hexagonal LiSrP (space group P6_3/mmc); hybrid DFT (HSE06); theoretical band gap: 2.1 eV
Ga3IrSeS2 (space group Cm); hybrid DFT (HSE06); theoretical band gap: 2.4 eV
beta-PbO; hybrid DFT (HSE06); theoretical band gap: 3.1 eV [observed: band gap = 2.8 eV (massicot (β), approximate value)]
tetragonal ZrCr2H4 (space group I4_1/a); DFT (r2SCAN); theoretical band gap: 0.0 eV